First-principles data

formula & space group & theory & density of electronic states g(E) within roughly 0.2 eV on either side of the Fermi level [states/eV per atom] & G_H [GPa] & Young's modulus E in the Hill approximation [GPa] & single-crystal elastic constant C11 [GPa] & single-crystal elastic constant C12 [GPa] & single-crystal elastic constant C13 [GPa] \\
\hline
Ge2RuZr2 & P4/mbm & DFT-PBEsol & 0.348 & 82.78 & 213.5 & 248.1 & 169.1 & 114.0 \\